Within r²SCAN+rVV10, Ga2C4As2N2H16Se7 (space group C2/c, no. 15) is found to have a density of 3.29 g/cm³, an energy above competing phases of 19 meV/atom and a cohesive energy of 3.60 eV/atom.

K3SrNb4O12 (space group Im-3m, no. 229) was studied in r2SCAN meta-GGA, where its density equals 4.97 g/cm³, its energy above competing phases equals -11 meV/atom, its cohesive energy equals 6.10 eV/atom and its states at Fermi level equals 0.15 per eV per atom.

Hf6PtAl2 (space group P-62m) was studied in r2SCAN meta-GGA, where its density equals 12.09 g/cm³, its energy above competing phases equals -7 meV/atom, its cohesive energy equals 6.19 eV/atom and its states at Fermi level equals 0.70 per eV per atom.

Nb7Mo5 (space group Cmmm, no. 65) was studied in r2SCAN meta-GGA, where its density equals 9.26 g/cm³, its energy above competing phases equals 39 meV/atom, its cohesive energy equals 6.18 eV/atom and its states at Fermi level equals 0.70 per eV per atom.

Within r²SCAN+rVV10, LaLuAl4 (space group F-43m, no. 216) is found to have a density of 5.65 g/cm³, an energy above competing phases of 54 meV/atom, a cohesive energy of 4.46 eV/atom and a states at Fermi level of 0.84 per eV per atom.

Ba2GeSe (space group Cmcm, no. 63) was studied in r2SCAN meta-GGA, where its density equals 4.97 g/cm³, its energy above competing phases equals 37 meV/atom, its cohesive energy equals 4.14 eV/atom and its states at Fermi level equals 0.21 per eV per atom.

Nd5Pd2O12 (space group C2/m, no. 12) was studied in r2SCAN meta-GGA, where its density equals 6.75 g/cm³ and its energy above competing phases equals 5 meV/atom.

Within r2SCAN meta-GGA, RbDyO2 (space group R-3m, no. 166) is found to have a density of 6.81 g/cm³ and an energy above competing phases of -110 meV/atom.

Li7W5O16 (space group Cm, no. 8) was studied in r2SCAN meta-GGA, where its density equals 6.82 g/cm³, its energy above competing phases equals 88 meV/atom and its cohesive energy equals 5.70 eV/atom.

Zr6MnZn5 (space group P4/mmm) was studied in r2SCAN meta-GGA, where its density equals 6.98 g/cm³, its energy above competing phases equals 26 meV/atom, its cohesive energy equals 3.99 eV/atom and its states at Fermi level equals 0.42 per eV per atom.

Within r2SCAN meta-GGA, hexagonal Co2Ge (space group P63/mmc) is found to have a density of 9.16 g/cm³, an energy above competing phases of 138 meV/atom, a cohesive energy of 4.38 eV/atom and a states at Fermi level of 0.62 per eV per atom. When it is measured, the density is 8.91 g/cm³ (hexagonal, theoretical).

YGa2 (space group P6/mmm) was studied in DFT (PBEsol), where its density equals 6.26 g/cm³, its energy above competing phases equals -39 meV/atom and its states at Fermi level equals 0.40 per eV per atom.

Within r²SCAN+rVV10, In2MoO6 (space group P321, no. 150) is found to have a density of 6.43 g/cm³, an energy above competing phases of 20 meV/atom and a cohesive energy of 5.13 eV/atom.

Within revTPSS, K3Ag2 (space group C2/c, no. 15) is found to have a density of 2.88 g/cm³ and a states at Fermi level of 0.36 per eV per atom.

Within r2SCAN meta-GGA, Na3InF6 (space group P21/c) is found to have a density of 3.72 g/cm³, an energy above competing phases of -25 meV/atom and a cohesive energy of 4.04 eV/atom.

AuCdSn (space group F-43m, no. 216) was studied in r2SCAN meta-GGA, where its density equals 10.10 g/cm³, its energy above competing phases equals -39 meV/atom, its cohesive energy equals 2.76 eV/atom and its states at Fermi level equals 0.29 per eV per atom.